Calculated properties

At the level of a mean-field microkinetic model on r²SCAN+rVV10//rev-vdW-DF2 (worse than guessing on published processes), thermal ALD of NiSi on Ni/Si-terminated NiSi(010) (axes b < a < c) from NiCl2, then SiH2Cl2 (doses: 10 Pa for 2 s then 100 Pa for 10 s, with 5 s purges) (remark: this model missed its lab check; growth may be false or begin too cold, as the functionals may put it too far downhill; growth from the precursor alone may be false; some by-products' volatility is assumed; saturation is unsure, as dense layers rebuild the surface; self-limited growth, off the film's composition; the amount may depend on the film's assumed reach) shows a net areal density of Ni atoms added per cycle at 200 °C of 18 atoms/nm², a net areal density of Si atoms added per cycle at 200 °C of 35 atoms/nm², a net areal density of Ni atoms added per cycle at 300 °C of 24 atoms/nm² and a net areal density of Si atoms added per cycle at 300 °C of 49 atoms/nm².